Calculated properties

| compound | case | theory | remark | result |
|---|---|---|---|---|
| (La, P) co-doped monoclinic HfO<sub>2</sub> (P21/c) with 6.25% La and 6.25% P on the cation sites | zero pressure, one Hf<sub>28</sub>La<sub>2</sub>P<sub>2</sub>O<sub>64</sub> SQS | r2SCAN+rVV10 | not checked against measurements | short lattice constant of the pseudocubic cell 5.165 Å; b<sub>pc</sub> (a<sub>pc</sub> ≤ b<sub>pc</sub> ≤ c<sub>pc</sub>) 5.165 Å; length of the longest pseudocubic cell edge 5.358 Å |
| aqueous [Ru(C3H4N2)2(H2O)4]²⁺ | octahedral, singlet, ligand bound by 2 ring N, protonated at ring N ×2; ligand, in any protonation state: imidazole | ωB97M-V/SMD//B3LYP-D4 with no outer waters | - | Wiberg index of the bond between ruthenium and the ligand's endocyclic nitrogen 0.47; lowest Ru–O(H2O) WBI 0.23; highest Wiberg bond index (WBI) between Ru and a coordinated water molecule 0.29 |
| substitutionally Cl-doped Σ5 (210)[001] symmetric tilt GB in fcc Cu | areal density of 1 Cl per 0.14 nm² of interface, extension normal to the interface at 0 K, in-plane cell vectors frozen, 30-site bicrystal, minimum width 3.6 Å, interfaces 12 Å apart, strain relative to the Cl-free bicrystal length, tensile stress positive | DFT-PBEsol | - | normal stress σ at a strain of 33.75% 15.0 GPa |
| oxidative addition reaction Co(CH<sub>2</sub>CHCH<sub>2</sub>)(CO)<sub>2</sub> + CH<sub>3</sub>OH → CoH(CH<sub>2</sub>CHCH<sub>2</sub>)(CH<sub>3</sub>O)(CO)<sub>2</sub> in the gas phase | - | ωB97M-V//ωB97X-D3(BJ) | this method missed its lab check on transition metals' reaction enthalpies; a species has a lower, rearranged form; the path may end in a higher isomer of the product | H(products) − H(reactants) at 298 K 55.3 kJ/mol; reaction free energy ΔG at 100 °C and 1 bar 120.5 kJ/mol; reaction free energy ΔG at 200 °C and 1 bar 138.2 kJ/mol; reaction free energy ΔG at 300 °C and 1 bar 155.7 kJ/mol; reaction free energy ΔG at 400 °C and 1 bar 173.1 kJ/mol |